Computed values

BiIn₃Se₆ (P2₁/m), Pb substituting for Bi (Pb_Bi), substituted fraction x = 1/4 by r2SCAN+rVV10 => substitution energy 0.4 eV
IrCoCu₂Al₆ (P3m1), Pt substituting for Ir (Pt_Ir), substituted fraction x = 1/4 by r2SCAN+rVV10 => substitution energy -0.3 eV
Sc₃ZnAl₃Ge₂ (P31m), Si substituting for Ge (Si_Ge), substituted fraction x = 1/6 by LDA (remark: doubtful: it includes the strain energy of another functional's geometry) => substitution energy 0.1 eV
Y₂HfN₃ (P-3m1), Sn substituting for Hf (Sn_Hf), substituted fraction x = 1/4 by PBEsol => substitution energy 5.6 eV
PNO (Cc), S substituting for O (S_O), substituted fraction x = 1/12 by BLYP (remark: doubtful: it includes the strain energy of another functional's geometry) => substitution energy 3.7 eV
TiSn₃SSe₇ (Pm), Te substituting for Se (Te_Se) (site 3 of 7), substituted fraction x = 1/14 by N12 (remark: doubtful: it includes the strain energy of another functional's geometry) => substitution energy 0.5 eV
ScV3Ru4 (P4/mmm), Ti substituting for V (site 2 of 3), 1 in 12 by r2SCAN => substitution energy -1.2 eV
Li₂B₂S₅ (Cmcm), C substituting for B (C_B), substituted fraction x = 1/8 by HSE06 => substitution energy 3.4 eV
RuCo₂Ni₂Al₅ (Cm), Zn substituting for Co (Zn_Co) (14-fold site), substituted fraction x = 1/6 by PET-OMat-S (machine-learned potential) => substitution energy 1.2 eV
Pb₃O₄ (Pbam), Mg substituting for Pb (Mg_Pb) (site 1 of 2), substituted fraction x = 1/12 by LAK (remark: doubtful: it includes the strain energy of another functional's geometry) => substitution energy -0.6 eV
SrSn₂Te₃ (Pmc2₁), Ge substituting for Sn (Ge_Sn) (6-fold site), substituted fraction x = 1/8 by HSE06 (remark: doubtful: it includes the strain energy of another functional's geometry) => substitution energy 0.5 eV
Pd6AuAg (P4/mmm), Ni substituting for Pd (next to 4 Ag and 8 Pd), 1 in 24 by SevenNet-l3i5 (machine-learned potential) => substitution energy 0.5 eV
SrCdSbBr (R-3m), As substituting for Sb (As_Sb), substituted fraction x = 1/8 by HSE06+D3(BJ) (remark: doubtful: it includes the strain energy of another functional's geometry) => substitution energy -0.2 eV
D0c Pt₃Al, Fe substituting for Al (Fe_Al), substituted fraction x = 1/8 by HSE06 => substitution energy 1.8 eV
Sn₄GeS₄Se (Cm), Al substituting for Sn (Al_Sn) (site 1 of 4), substituted fraction x = 1/12 by PBEsol => substitution energy -0.2 eV
Bi₃SbSeTe₅ (R3m), As substituting for Se (As_Se), substituted fraction x = 1/4 by MACE-MPA-0+D3(BJ) (machine-learned potential) => substitution energy 1.0 eV
Cu₂CdSiS₄ (Pmn2₁), Br substituting for S (Br_S) (site 2 of 3), substituted fraction x = 1/16 by PBEsol => substitution energy 1.8 eV
In₃GaSe₂S₂ (P3m1), Al substituting for In (Al_In) (site 4 of 6), substituted fraction x = 1/18 by MACE-MPA-0+D3(BJ) (machine-learned potential) => substitution energy -0.5 eV
Ga₅AlAs₅Sb (Cm), Bi substituting for Sb (Bi_Sb), substituted fraction x = 1/4 by r2SCAN => substitution energy 0.6 eV
Sn₃Ge₄Se₂Te₅ (Cm), Bi substituting for Sn (Bi_Sn) (site 2 of 3), substituted fraction x = 1/9 by HSE06 (remark: doubtful: it includes the strain energy of another functional's geometry) => substitution energy 0.6 eV
Y₃InO (P6₃/mmc), Se substituting for O (Se_O), substituted fraction x = 1/6 by MACE-MPA-0 (machine-learned potential) => substitution energy 4.4 eV
AgZn2GaSe4 (Pm), Br substituting for Se (next to 1 Ga and 3 Zn), 1 in 16 by r2SCAN => substitution energy 1.0 eV
Cs2Cu2ZrTe4 (C222), Lu substituting for Zr, 1 in 4 by PBEsol => substitution energy 0.4 eV
AgSn5 (Fmmm), Cu substituting for Ag, 1 in 4 by rev-vdW-DF2 (remark: doubtful: it includes the strain energy of another functional's geometry) => substitution energy 0.1 eV